First-principles data

HfS2 (P-3m1) with Ta on 11.1% of the Hf sites (1.7×10²¹ cm⁻³) (bulk layered crystal, periodic array of neutral dopants, at the undoped r2SCAN+rVV10 lattice, no spin-orbit coupling) was studied in HSE06 on r²SCAN+rVV10 geometries (remark: not checked against measurements; its carriers are neither clearly free nor bound), where its doped-to-undoped conduction band velocity ratio at the filling level for one electron per dopant, corrected for supercell band folding equals 1.03, its unfolded conduction-band spectral weight at the Fermi level expected for one electron per dopant equals 75 %, its tantalum admixture in the conduction band at the level reached if each dopant gave one electron equals 34 % and its projection of the pristine host conduction band onto the atom the dopant replaces, at the Fermi energy assuming one electron per dopant equals 8.3 %.